Calculated properties

According to rev-vdW-DF2, InSbSeTe2 (space group R3m) has an onset of the high-absorption region (α ≥ 10/μm) of 1.029 eV, a reflectance R at λ = 589 nm of 55.87 %, a n at 589 nm of 4.620, an extinction coefficient at 589 nm of 3.208, a n at 193 nm of 1.421 and an extinction coefficient at 193 nm of 1.630.

According to N12-SX, KBaHgSb (space group F-43m) has an onset of the high-absorption region (α ≥ 10/μm) of 1.558 eV, a reflectance R at λ = 589 nm of 43.07 %, a n at 589 nm of 4.090, a n at 193 nm of 1.689 and an extinction coefficient at 193 nm of 1.924.

According to PBEsol, magnesium hexafluorogermanate (MgGeF6) (space group P-31c) has an onset of the high-absorption region (α ≥ 10/μm) of 6.569 eV, a reflectance R at λ = 589 nm of 3.622 %, a n at 589 nm of 1.470, an extinction coefficient at 589 nm of 0.000, a n at 193 nm of 1.681 and an extinction coefficient at 193 nm of 0.134.

According to r2SCAN, MgPbP2 (space group I-42d) (uniaxial strain ∥ [001]: +2.4%) has an onset of the high-absorption region (α ≥ 10/μm) of 1.484 eV, a reflectance R at λ = 589 nm of 35.03 %, a n at 589 nm of 3.146, an extinction coefficient at 589 nm of 1.477, a n at 193 nm of 1.536 and an extinction coefficient at 193 nm of 2.167.